Simulation summary

methylated amorphous SiO2 (a model of SiOCH), with 2.8 Si-CH3 and 1.4 OH per nm², reaction O-H* + Ru(EtCp)(dmpd) → O-Ru(EtCp)* + Hdmpd (Ru(EtCp)(dmpd) = (2,4-dimethylpentadienyl)(ethylcyclopentadienyl)ruthenium), 1.45 nm² cell, gas at 10 Pa
functional: transition-state theory on r²SCAN+rVV10
remark: this method missed its lab check on sticking probabilities; one patch of a glass that a learned potential made; the saddle may be that of another motion; the slab may have a lower form
Arrhenius activation energy of the reaction from the adsorbed state (250 °C): 1.35 eV
log10 of the prefactor of the reaction from the adsorbed state in s⁻¹ (250 °C): 13.0
log10 of the rate constant of the reaction from the adsorbed state in s⁻¹ (250 °C): 0.0
log10 of the reverse rate constant in s⁻¹ (250 °C): 3.8
log10 of the forward rate per site in s⁻¹, ignoring the reverse reaction (250 °C): -6.0

a-Si3N4 with an areal density of 4.3 per nm² for NH2 and 4.3 per nm² for NH, reaction [CHO2]* + Ru(tmm)(CO)3 → [CHO2]Ru(tmm)(CO)2* + CO (Ru(tmm)(CO)3 = tricarbonyl(trimethylenemethane)ruthenium) at a full inhibitor layer of HCOOH (bound by HCOOH + NH2* → CHO2* + NH3; 4.3 per nm²), less one molecule per cell,, A = 1.16 nm², P = 10 Pa
functional: transition-state theory on rev-vdW-DF2//r²SCAN+rVV10
remark: not checked against measurements; its edge-sharing tetrahedra may be unusually reactive; one patch of a glass that a learned potential made; the slab has a lower form; with estimated vibrations
Arrhenius activation energy of the reaction from the adsorbed state (250 °C): 1.59 eV
log10 of the rate constant of the reaction from the adsorbed state in s⁻¹ (250 °C): -1.9
log10 of the reverse rate constant in s⁻¹ (250 °C): 7.7
log10 of the reaction probability per collision (250 °C): -15.4

clean (0001) facet of Ru, reaction Ru(C6H6)(chd) → C12H13Ru* + H* (by C-H scission; Ru(C6H6)(chd) = (benzene)(1,3-cyclohexadiene)ruthenium) at a full inhibitor layer of aniline (bound by aniline → C6H6N* + ½ H2; 1.9 per nm²), less one molecule per cell,, A = 1.57 nm², P = 10 Pa
functional: transition-state theory on optB88-vdW//r²SCAN+rVV10
remark: not checked against measurements; an unconfirmed saddle; with estimated vibrations
Arrhenius activation energy of the reaction from the adsorbed state (250 °C): 0.40 eV
log10 of the rate constant of the reaction from the adsorbed state in s⁻¹ (250 °C): 9.2
log10 of the reverse rate constant in s⁻¹ (250 °C): 10.1
log10 of the reaction probability per collision (250 °C): 0.0

clean TiN (100) facet, reaction Ru(dmbd)(CO)3 → Ru(CO)3* + dmbd* (Ru(dmbd)(CO)3 = tricarbonyl(2,3-dimethylbutadiene)ruthenium) at a full inhibitor layer of trimethoxy(propyl)silane (bound by Si(nPr)(OMe)3 → SiC5H13O2* + CH3O*; 1.7 per nm²), less one molecule per cell,, A = 1.78 nm², P = 10 Pa
functional: transition-state theory on rev-vdW-DF2//r²SCAN+rVV10
remark: not checked against measurements; an unconfirmed saddle; with estimated vibrations
Arrhenius activation energy of the reaction from the adsorbed state (250 °C): 1.11 eV
log10 of the rate constant of the reaction from the adsorbed state in s⁻¹ (250 °C): 2.4
log10 of the reaction probability per collision (250 °C): -6.7

clean (110) facet of W, reaction Hf(NMe2)4 → C8H23HfN4* + H* (by C-H scission; Hf(NMe2)4 = tetrakis(dimethylamido)hafnium) at a full inhibitor layer of N,N-dimethylaniline (bound by PhNMe2 → C8H10N* + ½ H2; 2.0 per nm²), A = 1.48 nm², P = 10 Pa
functional: transition-state theory on r²SCAN+rVV10
remark: not checked against measurements; with estimated vibrations
Arrhenius activation energy of the reaction from the adsorbed state (250 °C): 1.17 eV
log10 of the prefactor of the reaction from the adsorbed state in s⁻¹ (250 °C): 8.5
log10 of the rate constant of the reaction from the adsorbed state in s⁻¹ (250 °C): -2.8
log10 of the reverse rate constant in s⁻¹ (250 °C): 5.0
log10 of the reaction probability per collision (250 °C): -14.2

a-Al2O3 slab with 7.2 surface OH per nm², reaction C6H6N* + H2 → aniline + H* at a full inhibitor layer of aniline (bound by aniline + OH* → C6H6N* + H2O; 4.5 per nm²), A = 1.11 nm², P = 10 Pa
functional: transition-state theory on optB88-vdW//r²SCAN+rVV10
remark: r2SCAN+rVV10 missed its lab check on layers' densities and losses; one patch of a glass that a learned potential made; the slab has a lower form
Arrhenius activation energy of the reaction from the adsorbed state (250 °C): 1.76 eV
log10 of the rate constant of the reaction from the adsorbed state in s⁻¹ (250 °C): -5.2
log10 of the reverse rate constant in s⁻¹ (250 °C): 7.5
log10 of the reaction probability per collision (250 °C): -19.1

a-HfO2 slab with 6.7 surface OH per nm², reaction O-H* + hexyne → O-(hexyne·H)* (hexyne = 3-hexyne), A = 1.19 nm², P = 10 Pa
functional: transition-state theory on ωB97M-V//r²SCAN+rVV10
remark: r2SCAN+rVV10 missed its lab check on sticking probabilities; a lower path may exist; one patch of a glass that a learned potential made
Arrhenius activation energy of the reaction from the adsorbed state (250 °C): 1.93 eV
log10 of the rate constant of the reaction from the adsorbed state in s⁻¹ (250 °C): -7.8
log10 of the reverse rate constant in s⁻¹ (250 °C): -13.4
log10 of the reaction probability per collision (250 °C): -15.8